* amorphous InGaZnO4 (cooled at 270 K/ps), Zn atom (neighbours O at 1.88, 1.95 and 1.97 Å; nearest metal Ga at 2.98 Å; 1.95 Å from the defect) at an O vacancy (charge +1; the missing O was bonded to 2 In and 1 Zn; nearest metals Zn at 1.9 Å, In at 2.2 Å, In at 2.5 Å, Zn at 2.8 Å and Zn at 3.1 Å): r2SCAN (remark: not checked against measurements; a learned potential made the glass; the isotropic part lacks core polarization; this form is never the stable one in HSE06) isotropic ⁶⁷Zn hyperfine coupling 122 MHz, principal ⁶⁷Zn hyperfine value (smallest in size) 115 MHz, principal ⁶⁷Zn hyperfine value (middle in size) 116 MHz, principal ⁶⁷Zn hyperfine value (largest in size) 135 MHz